{"formula": "anatase TiO2 with 1 Sr for Ti and 2 F for O in 16 formula units", "case": "lowest arrangement found, stress-free, space group P-4m2, the ideal anatase cell's axes a ≤ b", "xc": "r²SCAN+rVV10", "remark": "this method missed its lab check", "frequency of the soft mode polarized along a [cm-1]": 246, "polar soft-mode frequency ωSM along b [cm-1]": 246, "frequency of the soft mode polarized along c [cm-1]": 311, "soft-mode fraction of the ionic dielectric tensor component ε_ion,aa": 0.28, "soft-mode share of the b-axis lattice permittivity": 0.28, "fraction of the c-axis ionic permittivity due to the soft mode": 0.45}
{"formula": "RP-phase Ca2ZrO4", "case": "(001)-oriented film, -2% in-plane biaxial strain, Pbca phase, ideal RP cell axes, a ≤ b", "xc": "DFT (LDA)", "remark": "the same calculation in r2SCAN+rVV10 missed its lab check; r2SCAN+rVV10 missed a lab check of how strain shifts anatase's soft mode", "frequency of the soft mode polarized along a [cm-1]": 83, "polar soft-mode frequency ωSM along b [cm-1]": 83, "frequency of the soft mode polarized along c [cm-1]": 83, "soft-mode fraction of the ionic dielectric tensor component ε_ion,aa": 0.23, "soft-mode share of the b-axis lattice permittivity": 0.23, "fraction of the c-axis ionic permittivity due to the soft mode": 0.11}
{"formula": "anatase TiO2 with 2 Nd for Ti and 1 O vacancy in 16 formula units", "case": "lowest arrangement found, stress-free, space group P1, the ideal anatase cell's axes a ≤ b", "xc": "r²SCAN+rVV10", "remark": "this method missed its lab check; the cell is polar, so this may be a frozen ferroelectric's response", "frequency of the soft mode polarized along a [cm-1]": 264, "polar soft-mode frequency ωSM along b [cm-1]": 137, "frequency of the soft mode polarized along c [cm-1]": 336, "soft-mode fraction of the ionic dielectric tensor component ε_ion,aa": 0.12, "soft-mode share of the b-axis lattice permittivity": 0.14, "fraction of the c-axis ionic permittivity due to the soft mode": 0.08}
{"formula": "anatase TiO2 with 1 Sc for Ti and 1 interstitial H in 16 formula units", "case": "lowest arrangement found, stress-free, space group Pm, the ideal anatase cell's axes a ≤ b", "xc": "r²SCAN+rVV10", "remark": "this method missed its lab check", "frequency of the soft mode polarized along a [cm-1]": 257, "polar soft-mode frequency ωSM along b [cm-1]": 247, "frequency of the soft mode polarized along c [cm-1]": 322, "soft-mode fraction of the ionic dielectric tensor component ε_ion,aa": 0.38, "soft-mode share of the b-axis lattice permittivity": 0.42, "fraction of the c-axis ionic permittivity due to the soft mode": 0.14}
{"formula": "anatase TiO2 with 1 Al for Ti and 1 interstitial H in 16 formula units", "case": "lowest arrangement found, stress-free, space group P1, the ideal anatase cell's axes a ≤ b", "xc": "DFT (LDA)", "remark": "the same calculation in r2SCAN+rVV10 missed its lab check", "frequency of the soft mode polarized along a [cm-1]": 257, "polar soft-mode frequency ωSM along b [cm-1]": 251, "frequency of the soft mode polarized along c [cm-1]": 339, "soft-mode fraction of the ionic dielectric tensor component ε_ion,aa": 0.36, "soft-mode share of the b-axis lattice permittivity": 0.29, "fraction of the c-axis ionic permittivity due to the soft mode": 0.16}
{"formula": "TiO2 anatase", "case": "film with +0.5% equibiaxial strain in the (001) plane, I41/amd symmetry, undistorted anatase axes ordered a ≤ b", "xc": "r²SCAN+rVV10", "remark": "this method missed its lab check; r2SCAN+rVV10 missed a lab check of how strain shifts anatase's soft mode", "frequency of the soft mode polarized along a [cm-1]": 228, "polar soft-mode frequency ωSM along b [cm-1]": 228, "frequency of the soft mode polarized along c [cm-1]": 344, "soft-mode fraction of the ionic dielectric tensor component ε_ion,aa": 0.86, "soft-mode share of the b-axis lattice permittivity": 0.86, "fraction of the c-axis ionic permittivity due to the soft mode": 1}
{"formula": "coherent rutile TiO2/ZrO2 multilayer with periodic (100) stacking", "case": "stress-free P2 phase, 3/3 cation-plane repeat, a, b, c directions of ideal rutile", "xc": "DFT-PBEsol", "remark": "the same calculation in r2SCAN+rVV10 missed its lab check; the cell is polar, so this may be a frozen ferroelectric's response; undoped rutile TiO2 comes out much too soft", "frequency of the soft mode polarized along a [cm-1]": 167, "polar soft-mode frequency ωSM along b [cm-1]": 182, "frequency of the soft mode polarized along c [cm-1]": 273, "soft-mode fraction of the ionic dielectric tensor component ε_ion,aa": 0.17, "soft-mode share of the b-axis lattice permittivity": 0.68, "fraction of the c-axis ionic permittivity due to the soft mode": 0.37}
{"formula": "Ruddlesden-Popper Sr2TiO4 with 2 La and 2 Na substituting for Sr per 4 formula units", "case": "lowest arrangement found, stress-free, space group Cmm2, the ideal Ruddlesden-Popper cell's axes a ≤ b", "xc": "DFT (LDA)", "remark": "the same calculation in r2SCAN+rVV10 missed its lab check", "frequency of the soft mode polarized along a [cm-1]": 135, "polar soft-mode frequency ωSM along b [cm-1]": 135, "frequency of the soft mode polarized along c [cm-1]": 238, "soft-mode fraction of the ionic dielectric tensor component ε_ion,aa": 0.11, "soft-mode share of the b-axis lattice permittivity": 0.11, "fraction of the c-axis ionic permittivity due to the soft mode": 0.15}
{"formula": "Al/Sb co-substituted anatase TiO2 with 1 Al and 1 Sb on the Ti sublattice per 16 f.u.", "case": "stress-free Pmm2 phase, lowest-energy configuration sampled, parent anatase axes ordered a ≤ b", "xc": "DFT-PBEsol", "remark": "the same calculation in r2SCAN+rVV10 missed its lab check", "frequency of the soft mode polarized along a [cm-1]": 246, "polar soft-mode frequency ωSM along b [cm-1]": 201, "frequency of the soft mode polarized along c [cm-1]": 313, "soft-mode fraction of the ionic dielectric tensor component ε_ion,aa": 0.59, "soft-mode share of the b-axis lattice permittivity": 0.18, "fraction of the c-axis ionic permittivity due to the soft mode": 0.24}
{"formula": "anatase-phase TiO2 with 1 In substituted for Ti and 1 Li inserted interstitially in a cell of 8 formula units", "case": "configuration: lowest energy found, stress: zero, space group: Cm, axes: ideal anatase with a ≤ b", "xc": "DFT (LDA)", "remark": "the same calculation in r2SCAN+rVV10 missed its lab check", "frequency of the soft mode polarized along a [cm-1]": 110, "polar soft-mode frequency ωSM along b [cm-1]": 62, "frequency of the soft mode polarized along c [cm-1]": 208, "soft-mode fraction of the ionic dielectric tensor component ε_ion,aa": 0.21, "soft-mode share of the b-axis lattice permittivity": 0.13, "fraction of the c-axis ionic permittivity due to the soft mode": 0.12}
{"formula": "TiO2:Al (rutile, 2 Al_Ti + 1 V_O in 8 f.u.)", "case": "most energetically favorable configuration examined, (100) film with +2% biaxial misfit strain, symmetry P1, ideal rutile parent-cell axes", "xc": "r²SCAN+rVV10", "remark": "this method missed its lab check; r2SCAN+rVV10 missed a lab check of how strain shifts anatase's soft mode; undoped rutile TiO2 comes out much too soft", "frequency of the soft mode polarized along a [cm-1]": 272, "polar soft-mode frequency ωSM along b [cm-1]": 272, "frequency of the soft mode polarized along c [cm-1]": 125, "soft-mode fraction of the ionic dielectric tensor component ε_ion,aa": 0.19, "soft-mode share of the b-axis lattice permittivity": 0.28, "fraction of the c-axis ionic permittivity due to the soft mode": 0.66}
{"formula": "TiO2:Mg (rutile, 1 Mg_Ti + 1 V_O in 8 f.u.)", "case": "lowest-energy arrangement considered, (101) film with in-plane lattice parameters fixed to those of IrO2, SG P1, axes as in ideal rutile", "xc": "r²SCAN+rVV10", "remark": "this method missed its lab check; for one orientation of the dopants; r2SCAN+rVV10 missed a lab check of how strain shifts anatase's soft mode; undoped rutile TiO2 comes out much too soft", "frequency of the soft mode polarized along a [cm-1]": 92, "polar soft-mode frequency ωSM along b [cm-1]": 225, "frequency of the soft mode polarized along c [cm-1]": 122, "soft-mode fraction of the ionic dielectric tensor component ε_ion,aa": 0.16, "soft-mode share of the b-axis lattice permittivity": 0.22, "fraction of the c-axis ionic permittivity due to the soft mode": 0.24}